Simulation summary

crystal	symmetry	system	functional	result
Ni3Sn4	C2/m	-1.5% uniaxial strain along [001], other dimensions held	DFT-LDA	density of electronic states g(E) within roughly 0.2 eV on either side of the Fermi level 0.407 states/eV per atom
In2AuSn	P-3m1, #164	-	DFT-LDA	density of electronic states g(E) within roughly 0.2 eV on either side of the Fermi level 0.458 states/eV per atom; Fermi velocity averaged over the Fermi surface 9.038 10⁵ m/s